Computed values

An added F atom (bonded to 2 Zr at 2.05 to 2.13 Å with an angle of 133°; 2.4 Å into the orthorhombic Hf0.5Zr0.5O2 from the electrode's outer plane that the polarization points towards) at F on O's site (2.4 Å into the orthorhombic Hf0.5Zr0.5O2 from the electrode's outer plane that the polarization points towards) in a stack of orthorhombic Hf0.5Zr0.5O2 capacitor with W(001) electrodes and 6.0 excess oxygen atoms per nm² was studied in r2SCAN ΔSCF (remark: atoms' shifts narrowly missed their lab check; one small model of the interface; the stack has a lower, rebuilt form; the oxide's binding energies are probably too high), where its F 1s BE (vs. E_F, calibrated to one measured line) equals 685.61 eV.
Within r2SCAN+rVV10 on r2SCAN geometries, the recoil ejection of HfF3 from the surface of rearranged form of fluorinated monoclinic HfO2(-111), with F, then modified (O replaced by 2 F: 0.8 per nm²) (COM kick to HfF3 along the outward normal, 3 Hf-F bonds to slab, group's Hf at depth 1.07 Å from topmost atom, A_cell = 1.31 nm², T = 0 K) (remark: not checked against measurements) is found to have an unrelaxed removal energy of neutral HfF3 (all atoms fixed) of 9.38 eV.